First-principles data

| crystal | system | theory | result |
|---|---|---|---|
| gas-phase proton-transfer reaction TaF₄I + HI → TaF₃I₂ + HF | - | ωB97X-D3(BJ) | r(Ta–F) of the reacting bond in the first reactant 1.88 Å; Mayer bond order in reactant 1 of the Ta–F bond involved in the reaction 1.04; q_Hirshfeld(Ta) in the first reactant 0.86 e; r(H-I) for the reacting bond of reactant 2 1.61 Å; Mayer bond index for the H-I bond that reacts in the second reactant 0.99 |
| TaF₅ + GeH₄ → TaHF₄ + GeH₃F ligand-exchange transition state in the gas phase | singlet path | ωB97X-D3(BJ) | Ta-F distance (breaking bond) 2.05 Å; Mayer bond order (MBO) of the Ta–F bond being broken 0.53; Ge-H distance (breaking bond) 1.86 Å; Mayer bond order (MBO) of the Ge–H bond being broken 0.37; bond-forming Ta···H distance 1.88 Å; Mayer bond order of the forming Ta-H bond 0.55 |